RuSi (No. 221), in compression along [111], other stresses relaxed by r2SCAN -> d(Ru–Si) of the most stretched bond at compressive strain εc = 10% 2.581 Å